Simulation summary

crystal, system, functional, remark, result
S substituting for Al at the Σ9 (221)[1-10] symmetric tilt grain boundary in CsCl-type RuAl, one solute atom per 0.80 nm², DFT-r2SCAN, not checked against measurements, energy of the solute at its most stable segregation site minus that on a substitutional site in bulk RuAl -0.80 eV
S substituting for Al at the coincidence interface of RuAl(110) with Ta-terminated WC-type TaN(0001), "one solute atom per 1.51 nm², matched at 6:10 surface cells, rotated by 24.7°, TaN strained by 1.6% and -0.5%", DFT-PBEsol, "not checked against measurements; an idealized interface, with no sites tried inside the TaN", energy of the solute at its most stable segregation site minus that on a substitutional site in bulk RuAl -1.06 eV
S occupying Al sites at the coincidence-lattice interface of RuAl(110) against Si-terminated SiC(111) of the 3C polytype, "substituting for Al 1.2 Å from the interface plane, one solute atom per 1.64 nm², matched at 13:20 surface cells, rotated by 16.1°, SiC strained by 0.8% and -1.3%", DFT-r2SCAN, "not checked against measurements; an idealized interface, with no sites tried inside the SiC; the host has moments that may be an artifact", impurity segregation energy with respect to a substitutional lattice site in bulk RuAl (negative if bound) -0.59 eV
Si substituting for Ru at the coincidence interface of RuAl(110) with N-terminated TiN(111), "one solute atom per 1.64 nm², matched at 13:21 surface cells, rotated by 11.3°, TiN strained by 1.7% and -1.2%", DFT-r2SCAN, "not checked against measurements; an idealized interface, with no sites tried inside the TiN", energy of the solute at its most stable segregation site minus that on a substitutional site in bulk RuAl -1.36 eV